Calculated properties

- ilmenite-type CuVO3 [R-3, rhombohedral], temperature: 900, bands: hse06: Boltzmann transport with scattering in proportion to the density of states (r²SCAN's bands fitted to HSE06's, with spin-orbit coupling) undoped Seebeck coefficient at 900 K (scattering rate proportional to the DOS) -473 uV/K
- Cd1 Ga4 S1 Sb4 [R3m, rhombohedral], temperature: 900: scattering in proportion to the density of states in r²SCAN with spin-orbit coupling undoped Seebeck coefficient at 900 K (scattering rate proportional to the DOS) -109 uV/K